Calculated properties

Compound  Space group  Case  Method  Result
Ca3Mg4  P63/m  (0001) surface, 8.2 Å film  DFT (PBEsol)  near-Fermi-level density of states (DOS, window half-width ≈ 0.2 eV) 0.947 states/eV per atom
N4Nb2TiZr(11-20) surface  No. 156  t_film = 6.0 Å  MS-B86bl  near-Fermi-level density of states (DOS, window half-width ≈ 0.2 eV) 0.612 states/eV per atom
Al4Ir2Mn  -  (0001) surface slab, about 13 Å thick, orientation given in the ordered crystal's axes, with gallium in place of the outermost aluminum  DFT (PBEsol)  near-Fermi-level density of states (DOS, window half-width ≈ 0.2 eV) 0.471 states/eV per atom; spin polarization around the Fermi energy -39.98 %; largest local magnetic moment (spin contribution) 3.075 Bohr magnetons
IrRhW2  -  (110) surface slab, roughly 8 Å in thickness, outermost Rh sites occupied by Cu  HSEsol  near-Fermi-level density of states (DOS, window half-width ≈ 0.2 eV) 0.559 states/eV per atom
NbW  No. 129  -  TM  near-Fermi-level density of states (DOS, window half-width ≈ 0.2 eV) 0.628 states/eV per atom; ⟨vF⟩ 6.923 10⁵ m/s
Be4B  P4/nmm  -  HSE06 hybrid DFT  near-Fermi-level density of states (DOS, window half-width ≈ 0.2 eV) 0.076 states/eV per atom
Al2CuSe4  No. 121  -  OFR2  near-Fermi-level density of states (DOS, window half-width ≈ 0.2 eV) 0.602 states/eV per atom
GeSc2  No. 129  -  r2SCAN meta-GGA  near-Fermi-level density of states (DOS, window half-width ≈ 0.2 eV) 0.609 states/eV per atom
AgBa2Sr  No. 160  -  DFT-LDA  near-Fermi-level density of states (DOS, window half-width ≈ 0.2 eV) 1.209 states/eV per atom; ⟨vF⟩ 2.348 10⁵ m/s
Pd8Ti(001) surface  No. 139  t_film = 5.8 Å  MS-PBEl  near-Fermi-level density of states (DOS, window half-width ≈ 0.2 eV) 0.880 states/eV per atom
CaF6Tc  No. 225  -  DFT-LDA  near-Fermi-level density of states (DOS, window half-width ≈ 0.2 eV) 1.814 states/eV per atom
CuO4Ru  -  (010) surface slab, ~9 Å slab cut parallel to the {100} planes of the tetragonal parent structure  DFT (PBEsol)  near-Fermi-level density of states (DOS, window half-width ≈ 0.2 eV) 0.562 states/eV per atom
Al3Sc5(100) surface  No. 139  t_film = 6.5 Å  r²SCAN+rVV10  near-Fermi-level density of states (DOS, window half-width ≈ 0.2 eV) 1.389 states/eV per atom
beta-CNb2(10-10) surface  No. 162  t_film = 6.2 Å  r²SCAN+SOC  near-Fermi-level density of states (DOS, window half-width ≈ 0.2 eV) 0.498 states/eV per atom
Al2B2Ru3  No. 65  -  HSE06 hybrid DFT  near-Fermi-level density of states (DOS, window half-width ≈ 0.2 eV) 0.235 states/eV per atom
LaSc2In3  P4/mmm  -  LDA (VWN)  near-Fermi-level density of states (DOS, window half-width ≈ 0.2 eV) 0.681 states/eV per atom